[r2SCAN+D4] PON (phosphorus oxynitride) in Pca21, (010)-oriented surface: γ_surf = 0.1 J/m^2
[r2SCAN+rVV10] CsCrBr2Cl in C2221: magnetic moment = 0.0 μB per atom
[r2SCAN] Mn2Cu2O5 in C2/m: magnetic moment = 0.7 μB per atom
[r2SCAN+rVV10] InTaS2 in P63/mmc: E_form = -1.0 eV per atom
[r2SCAN+rVV10] Na3I2Cl in P-3m1: cell volume per atom = 29 Å³/atom
[PBE] NaMnSn2S6 in P312: cell volume per atom = 24 Å³/atom
[r2SCAN+rVV10] AlTlBr4 in Pnna: magnetic moment = 0.0 μB per atom
[HSE06] NaC2N3 in C2: calculated smallest direct band-gap energy Eg,dir = 4.08 eV
[r2SCAN] TaLi2N2 in P-3m1: G = 131 GPa, Young's modulus = 305 GPa
[r2SCAN] Pb2Pd2K in I4/mmm: cell volume per atom = 27 Å³/atom
[HSEsol] CdTl2SiSe4 in I-42m: calculated electronic band gap = 1.1 eV
[HSE06] CoCuTe4 in P21/c: calculated electronic band gap = 0.0 eV